Calculated properties

At the PBE level, BaEu2Au2Sb2 (space group Immm) shows a density of 8.37 g/cm³, an energy above competing phases of 33 meV/atom, a cohesive energy of 3.40 eV/atom and a states at Fermi level of 0.70 per eV per atom.